Relaxed structures from a DFT study of an O vacancy near the interface of HfO2 on GaN(0001)

They can include metastable forms and reference structures, such as a clean host or a free molecule. Learned potentials proposed many of the starting structures, and made any amorphous part.

A periodic cell (Ga150H8Hf72N150O145), relaxed in HSE06:
525
Lattice="11.037 11.47 0 -11.92 11.47 0 0.3635 -0.1144 23.3649" pbc="T T T"
N 0.596 1.65 0.116
N -2.555 2.637 0.066
N -0.503 4.772 0.128
N 4.883 6.384 0.139
N 1.809 7.021 0.078
N -1.241 7.862 0.058
N -10.504 10.266 0.112
N 0.983 10.259 0.102
N -5.203 11.884 0.096
N 6.255 11.898 0.074
N -2.979 14.073 0.091
N -6.14 14.865 0.069
N 5.297 14.856 0.103
N 2.105 15.445 0.135
N 1.366 18.5 0.149
N -1.69 19.353 0.093
N 2.575 3.959 0.184
N -6.621 6.386 0.166
N -4.5 8.626 0.219
N 6.974 8.631 0.182
N -7.336 9.343 0.239
N 4.133 9.333 0.177
N 0.115 13.064 0.202
N -0.954 16.191 0.162
N -3.474 5.633 0.26
N -2.156 10.924 0.323
N 9.32 10.953 0.306
N -8.262 12.453 0.348
N -3.923 17.111 0.279
N 3.214 12.445 0.385
Ga 4.37 4.583 0.73
Ga 0.54 8.428 0.673
Ga -2.668 9.072 0.695
Ga 0.086 19.906 0.706
Ga -3.129 20.562 0.704
Ga -0.766 2.958 0.772
Ga 1.27 5.285 0.804
Ga -1.65 6.128 0.835
Ga 5.815 10.062 0.81
Ga -8.696 10.602 0.771
Ga 2.782 10.592 0.765
Ga -3.434 12.313 0.797
Ga 8.021 12.337 0.767
Ga -1.196 14.379 0.842
Ga -4.373 15.266 0.793
Ga 7.07 15.266 0.79
Ga 3.899 16.04 0.759
Ga 0.803 16.733 0.816
Ga -2.1 17.586 0.826
Ga 6.62 6.872 0.944
Ga 3.514 7.594 0.861
Ga -5.647 10.072 0.858
Ga -6.531 13.106 0.861
Ga 4.933 13.097 0.883
Ga -9.663 13.673 0.949
Ga 1.791 13.665 0.914
Ga 3.074 19.074 0.921
Ga -4.861 6.855 0.962
Ga -11.827 11.432 0.954
Ga -0.345 11.386 0.984
N 4.445 4.578 2.728
N 0.505 8.394 2.689
N -2.601 9.136 2.711
N 8.019 12.246 2.734
N 3.99 16.048 2.744
N 0.06 19.875 2.708
N -3.048 20.62 2.709
N -0.803 3.016 2.757
N -3.915 3.824 2.756
N 1.355 5.329 2.764
N -1.71 6.109 2.781
N 6.661 6.865 2.849
N 3.565 7.623 2.797
N -5.659 9.979 2.805
N 5.814 9.98 2.774
N -8.756 10.677 2.758
N 2.723 10.667 2.758
N -3.454 12.236 2.758
N -6.545 13.018 2.793
N 4.931 13.016 2.81
N 1.82 13.73 2.847
N -1.248 14.478 2.803
N -4.347 15.289 2.76
N 0.906 16.794 2.775
N -2.148 17.58 2.78
N 3.12 19.095 2.838
N -4.822 6.857 2.86
N -11.859 11.441 2.851
N -0.38 11.416 2.883
N -9.655 13.726 2.86
Ga -2.578 2.546 3.397
Ga 2.696 4.071 3.406
Ga -0.397 4.81 3.407
Ga -3.464 5.593 3.436
Ga 4.882 6.345 3.421
Ga 1.79 7.117 3.4
Ga -1.258 7.903 3.38
Ga -4.347 8.668 3.412
Ga 7.123 8.677 3.404
Ga -7.43 9.423 3.408
Ga 4.052 9.417 3.395
Ga 0.976 10.138 3.42
Ga -10.511 10.156 3.416
Ga -2.172 10.909 3.41
Ga 9.304 10.926 3.393
Ga -5.211 11.748 3.428
Ga 6.265 11.743 3.417
Ga 3.163 12.448 3.412
Ga -8.308 12.451 3.42
Ga -3.022 14.009 3.419
Ga -6.126 14.811 3.4
Ga 5.348 14.807 3.406
Ga 2.242 15.532 3.419
Ga -0.845 16.279 3.422
Ga -3.906 17.068 3.431
Ga 4.437 17.809 3.442
Ga 1.338 18.582 3.412
Ga -1.709 19.377 3.379
Ga 0.489 1.763 3.465
Ga 0.056 13.217 3.471
N 0.497 1.769 5.401
N -2.572 2.537 5.36
N 2.708 4.071 5.365
N -0.385 4.825 5.371
N -3.462 5.598 5.383
N 4.911 6.361 5.37
N 1.815 7.12 5.363
N -1.259 7.89 5.352
N -4.342 8.65 5.369
N 7.134 8.658 5.364
N -7.432 9.408 5.362
N 4.052 9.408 5.356
N 0.955 10.159 5.376
N -2.151 10.927 5.366
N 9.329 10.936 5.35
N -5.214 11.714 5.369
N 6.267 11.713 5.361
N -8.312 12.465 5.364
N 3.165 12.462 5.362
N 0.056 13.234 5.409
N -3.019 14.002 5.38
N -6.111 14.785 5.352
N 5.367 14.784 5.357
N 2.262 15.539 5.374
N -0.831 16.294 5.385
N -3.906 17.068 5.382
N 4.47 17.827 5.383
N 1.367 18.586 5.37
N -1.708 19.364 5.351
N 0.507 21.639 5.373
Ga 2.277 2.275 5.982
Ga -0.817 3.052 6.036
Ga -3.897 3.809 5.998
Ga 4.479 4.58 5.991
Ga 1.379 5.34 6.009
Ga -1.695 6.112 6.015
Ga -4.797 6.872 6.013
Ga 6.68 6.878 6.003
Ga 3.585 7.634 5.998
Ga 0.495 8.385 6.022
Ga -2.582 9.151 6.025
Ga 8.893 9.164 6.02
Ga -5.667 9.923 5.995
Ga 5.813 9.93 6
Ga -8.756 10.678 5.992
Ga 2.725 10.675 5.992
Ga -0.381 11.437 5.998
Ga 11.091 11.447 6.001
Ga -3.451 12.211 6.014
Ga 8.027 12.219 6.003
Ga -6.54 12.988 5.972
Ga 4.938 12.983 5.973
Ga 1.837 13.74 5.986
Ga -1.259 14.517 6.04
Ga -4.342 15.281 6.001
Ga 4.035 16.044 5.998
Ga 0.933 16.805 6.018
Ga -2.141 17.585 6.016
Ga 3.139 19.101 6
Ga 0.048 19.858 6.014
N 2.288 2.274 7.928
N 4.498 4.578 7.934
N -5.667 9.912 7.942
N -8.754 10.677 7.934
N 2.724 10.678 7.939
N -6.523 12.97 7.908
N 4.957 12.967 7.913
N 1.845 13.742 7.929
N 7.158 15.275 7.944
N 4.054 16.042 7.937
N -0.795 3.059 8.004
N 1.389 5.342 7.976
N -1.696 6.11 7.979
N -4.795 6.872 7.972
N 6.683 6.878 7.964
N 3.588 7.633 7.96
N 0.491 8.386 7.982
N -2.575 9.157 7.983
N 8.899 9.173 7.981
N 5.815 9.924 7.952
N -0.375 11.456 7.951
N 11.097 11.464 7.957
N -3.44 12.199 7.966
N 8.039 12.211 7.952
N -1.243 14.524 8.013
N -4.326 15.275 7.952
N 0.944 16.804 7.983
N -2.139 17.583 7.982
N 3.141 19.096 7.958
N 0.046 19.853 7.971
Ga 2.736 4.057 8.544
Ga -8.29 12.471 8.524
Ga 3.188 12.473 8.53
Ga -6.105 14.75 8.535
Ga 5.382 14.751 8.534
Ga 0.506 21.653 8.546
Ga 0.539 1.764 8.603
Ga -0.376 4.857 8.645
Ga -3.467 5.593 8.599
Ga 4.914 6.362 8.596
Ga 1.829 7.129 8.612
Ga -4.344 8.66 8.629
Ga 7.135 8.664 8.626
Ga -7.426 9.406 8.586
Ga 4.054 9.417 8.59
Ga 0.95 10.186 8.567
Ga -2.114 10.93 8.639
Ga -5.216 11.686 8.574
Ga 6.279 11.701 8.593
Ga 0.099 13.223 8.597
Ga -3.021 13.98 8.588
Ga 8.466 13.985 8.592
Ga 2.295 15.519 8.552
Ga -0.821 16.325 8.647
Ga -3.912 17.072 8.591
Ga 4.469 17.826 8.596
Ga 1.382 18.593 8.608
Ga -1.275 7.883 8.661
Ga 9.347 10.951 8.653
Ga -1.723 19.365 8.65
N -8.253 12.469 10.444
N 2.778 4.045 10.48
N -7.434 9.406 10.537
N 4.049 9.425 10.546
N 0.952 10.2 10.501
N -5.197 11.665 10.513
N 6.312 11.692 10.54
N 3.215 12.479 10.451
N 8.485 13.976 10.544
N -6.093 14.728 10.462
N 5.398 14.733 10.455
N 2.336 15.504 10.487
N -3.932 17.061 10.542
N 0.511 21.656 10.473
N 0.581 1.777 10.586
N -3.487 5.583 10.55
N 4.891 6.361 10.563
N 1.816 7.128 10.595
N -1.278 7.881 10.63
N -4.349 8.671 10.576
N 7.128 8.668 10.578
N -2.082 10.936 10.603
N 9.369 10.97 10.621
N 0.136 13.237 10.569
N -3.016 13.96 10.562
N 4.443 17.824 10.558
N 1.365 18.584 10.589
N -1.732 19.37 10.616
N -0.358 4.879 10.65
N -0.808 16.337 10.66
Ga 2.406 2.267 11.114
Ga -0.794 3.055 11.102
Ga 4.539 4.534 11.12
Ga 1.483 5.289 11.137
Ga -4.806 6.889 11.139
Ga 0.487 8.457 11.137
Ga -8.757 10.708 11.055
Ga 2.723 10.724 11.081
Ga -6.499 12.953 11.141
Ga 4.977 12.968 11.127
Ga 1.944 13.735 11.128
Ga -1.231 14.503 11.074
Ga 7.132 15.238 11.093
Ga -4.362 15.259 11.065
Ga 4.105 15.996 11.126
Ga 1.043 16.746 11.14
Ga 0.039 19.917 11.12
Ga 6.675 6.893 11.161
Ga 3.582 7.666 11.199
Ga 5.8 9.953 11.222
Ga 11.154 11.436 11.203
Ga -3.462 12.139 11.16
Ga 3.133 19.123 11.196
Ga -1.772 6.12 11.325
Ga -2.596 9.164 11.339
Ga 8.875 9.189 11.332
Ga -5.692 9.932 11.25
Ga -0.322 11.452 11.26
Ga 8.031 12.22 11.281
Ga -2.214 17.604 11.31
O -8.925 10.968 12.846
H -2.649 9.258 12.897
H 8.782 9.337 12.895
O 2.534 11.021 12.867
O -6.465 12.717 12.941
O 4.941 12.727 12.918
O -1.293 14.268 12.925
O 7.119 15.1 12.943
O -4.393 15.159 12.936
O 4.393 15.683 12.939
O -0.816 2.935 12.955
O 2.08 5.281 12.951
O -5.06 6.882 12.975
O 6.403 6.863 13.006
O 0.678 8.648 13.008
O -9.314 13.81 12.985
O 2.08 13.83 13.023
O -7.103 15.712 12.951
O 1.636 16.726 12.956
O 0.205 20.074 12.99
O -2.231 6.169 13.118
O 3.424 7.881 13.081
O -5.794 9.91 13.101
O 5.742 9.922 13.087
O -11.517 11.468 13.059
O -0.072 11.552 13.127
O -3.57 12.08 13.081
O -2.66 17.742 13.085
O 2.954 19.312 13.083
O 7.911 12.283 13.195
Hf 0.693 1.84 13.87
Hf 1.511 7.042 13.92
Hf -3.076 13.933 13.889
Hf 1.089 18.487 13.895
Hf 0.276 13.392 13.997
Hf -4.902 5.093 14.087
Hf -7.923 12.226 14.11
Hf 3.515 12.326 14.132
Hf -5.483 16.552 14.122
Hf -2.507 2.858 14.219
Hf -6.332 7.964 14.199
Hf 5.132 8.002 14.209
Hf 3.347 4.31 14.323
Hf -10.215 10.177 14.33
Hf 2.988 15.842 14.349
Hf 1.293 10.209 14.362
Hf 6.939 11.023 14.443
Hf -4.568 11.009 14.565
O 4.272 17.486 14.631
O 4.695 6.038 14.655
O -0.067 6.113 14.72
O -0.494 17.44 14.698
Hf -2.143 6.046 15.045
O -4.725 9.016 15.002
O 6.823 8.972 14.977
O -2.92 15.565 15.044
Hf -2.507 17.663 15.024
O 1.529 3.337 15.057
O -8.339 10.399 15.14
O 3.21 10.498 15.15
O -9.942 12.264 15.109
O 1.469 12.255 15.15
O -0.845 1.578 15.181
O 1.063 14.857 15.244
O -1.469 13.268 15.335
O -7.83 13.918 15.398
O 1.959 17.376 15.432
O 2.378 5.86 15.451
O 1.537 8.293 15.497
O 5.339 11.917 15.477
O -4.146 13.225 15.541
O 3.56 13.991 15.461
O 0.969 19.762 15.469
O -1.372 4.113 15.561
O -4.159 6.548 15.639
O -6.267 11.76 15.562
O -4.504 17.722 15.61
O -0.165 10.133 15.759
O -5.941 15.552 15.823
O 5.569 15.571 15.775
O -0.56 21.714 15.815
O -2.988 10.654 15.896
O 8.503 10.757 15.865
O 7.572 13.614 15.86
O -7.218 8.316 16.146
Hf 0.635 4.775 16.158
O -1.824 7.877 16.246
O 4.297 8.389 16.157
O -2.227 19.44 16.211
Hf 0.232 16.412 16.343
Hf -1.264 11.596 16.643
Hf 10.201 11.707 16.641
Hf -3.7 8.654 16.682
Hf 7.822 8.861 16.674
Hf -5.883 13.649 16.676
Hf 5.533 13.721 16.723
Hf 4.309 10.478 16.84
Hf -9.351 13.522 16.848
Hf -7.259 10.301 16.852
Hf -2.602 14.582 16.886
O -1.991 16.747 16.88
Hf 2.972 7.124 16.976
Hf 2.05 13.678 17.015
Hf 2.497 18.552 17.029
Hf -0.079 8.544 17.14
Hf -0.448 20.097 17.129
O 2.383 4.098 17.221
O 6.277 10.121 17.189
O -5.276 9.93 17.258
O 4.183 17.321 17.327
Hf -2.353 3.288 17.351
Hf -4.824 5.404 17.371
O 4.534 5.808 17.371
O 0.475 6.451 17.422
O 1.94 15.843 17.418
O 0.373 12.675 17.513
Hf -5.354 16.901 17.484
O 0.255 18.091 17.493
O 0.822 1.394 17.565
O 3.085 11.981 17.649
O -4.428 14.906 17.614
O -0.598 15.06 17.591
O -2.518 5.365 17.719
O -8.402 11.857 17.683
O -0.244 3.944 17.79
O 6.909 7.472 17.911
O 1.934 8.767 17.927
O 6.774 14.891 17.885
O 1.626 20.356 17.863
O -2.141 12.889 18.011
O -4.33 7.267 18.133
O 9.374 12.972 18.095
O 3.951 14.301 18.104
O -0.852 10.194 18.152
O -7.617 14.135 18.161
O -1.277 21.69 18.196
O -5.789 12.303 18.325
O 5.551 12.281 18.295
O -3.263 9.495 18.704
O 8.202 9.569 18.696
Hf 3.605 4.567 18.817
O 4.405 9.815 18.799
Hf 3.386 16.194 18.814
Hf -0.827 5.655 18.934
O -7.089 9.913 18.929
Hf -1.632 17.062 18.865
O -3.605 17.194 18.893
O 2.828 6.566 19.061
O -1.088 7.691 19.088
O 2.599 18.178 19.107
O -1.618 19.076 19.149
Hf 0.02 2.378 19.236
Hf -5.048 10.469 19.201
Hf 6.363 10.534 19.199
Hf -0.407 13.704 19.166
O 1.682 14.129 19.337
O -6.256 16.233 19.314
O 5.412 16.431 19.311
O 1.899 3.221 19.53
Hf -7.513 12.431 19.559
Hf 3.806 12.587 19.606
O -1.597 3.708 19.656
Hf -8.64 8.897 19.718
Hf 2.827 8.984 19.688
O -1.841 15.176 19.664
Hf -4.014 19.053 19.729
Hf -1.816 10.442 19.926
Hf 9.646 10.518 19.932
Hf -3.496 7.525 19.952
O -0.061 0.644 20.339
O 2.359 10.822 20.254
O -0.514 12.016 20.291
O 6.397 8.871 20.433
O -9.11 10.694 20.391
O -3.534 11.604 20.422
O 7.875 11.654 20.41
O -5 8.85 20.503
O 0.497 5.854 20.681
O 5.228 11.511 20.731
O -6.379 13.905 20.737
O 5.04 13.956 20.681
O -2.031 6.042 20.807
O -6.144 11.459 20.775
O 0.877 16.561 20.798
O 0.867 19.357 20.843
O 1.383 8.2 20.897
O 3.411 4.708 20.966
O 3.417 16.155 20.972
O -2.901 20.259 21.016
O 3.93 7.814 21.064
O -7.514 7.915 21.149
O -2.414 8.781 21.073
O -1.885 17.359 21.105
Hf -0.597 7.785 21.242
O -0.328 9.853 21.232
O -9.04 12.962 21.208
O -3.961 14.844 21.25
Hf -5.684 15.784 21.16
Hf 5.609 15.866 21.193
O -5.059 17.886 21.181
O -0.758 21.342 21.185
O 0.058 3.023 21.317
O -4.665 6.416 21.282
Hf 2.387 6.487 21.27
O -0.256 14.279 21.299
O 7.394 14.863 21.293
Hf -1.132 19.297 21.287
O 2.493 12.942 21.388
Hf 2.141 17.899 21.432
Hf -4.798 12.747 21.505
Hf 6.589 12.797 21.485
Hf 1.676 14.788 21.461
Hf 2.043 3.209 21.59
Hf -10.489 11.365 21.598
Hf 0.992 11.397 21.591
Hf -1.664 4.022 21.657
Hf -1.888 15.383 21.698
Hf 5.698 7.954 22.042
Hf -5.764 8.004 22.122
H -3.27 5.795 22.65
H -1.689 10.812 22.678
H 9.768 10.834 22.661
H -7.94 12.445 22.7
H 3.514 12.445 22.734
H -3.656 17.228 22.653
